Computed values

1. La3Rh2In3 (space group No. 189): rVV10 (remark: doubtful: it includes the strain energy of another functional's geometry) E_f -0.63 eV/atom
2. ZnSe, +2.25% uniaxial strain along [110], other dimensions held: CHGNet 0.3.0 (machine-learned potential) strain-induced change in total energy 2.567 meV per atom, uniaxial stress (tension positive) 1.532 GPa